Calculated properties

Tm2TiO5 [C2/c] | HSE06 (remark: 4f levels left out) | calculated minimum vertical gap between the valence and conduction bands: 6.05 eV